First-principles data

formula; space group; functional; remark; result
cubic CsNa4Hg3F12; #204; DFT (r2SCAN); -; "nearest-neighbour bond length d(Hg–F) 2.16 Å; nearest-neighbour bond length d(Na–F) 2.26 Å; nearest-neighbour bond length d(Cs–F) 3.12 Å"
RhPdSb; P4/nmm; DFT (r2SCAN); elastically unstable; density 10.4 g/cm3
monoclinic Ba2MgReN4; #11; DFT (r2SCAN); -; "unscreened plasma energy of the conduction electrons 2.19 eV; lowest unscreened intraband plasma energy over electric-field directions 1.59 eV; lowest plasmon frequency 10.99 eV; solar absorptance of an opaque sample 77 %; T_vis of a 10 nm film 87 %; spectral width of the hyperbolic regime 0.00 eV"
rhombohedral Gd2PtAl6Si4; #166; DFT (r2SCAN); -; bulk modulus B 90 GPa